Computed values

CaCu2SiS4 (space group I-42m)
functional: r2SCAN
pressure derivative of the band gap: -54.4 meV/GPa
theoretical volume deformation potential of the band gap a_V: 3.15 eV
modulus of hydrostatic compression: 57.9 GPa